[r²SCAN] amorphous phase of InGaZnO₄ (270 K/ps quench), H atom (neighbours Ga at 1.63 Å (which has 3 O), Zn at 2.02 Å (4 O), In at 2.19 Å (5 O); nearest O at 2.54 and 2.63 Å) at an O vacancy holding one H (charge 0; as H on metal; the missing O was bonded to 2 In, 1 Ga and 1 Zn; nearest metals Ga at 1.8 Å, Zn at 1.8 Å, In at 2.3 Å, In at 3.5 Å and In at 3.6 Å) (remark: a learned potential made the glass; this form is never the stable one in HSE06): integrated s spin density within the atom's PAW sphere = 0.002 electrons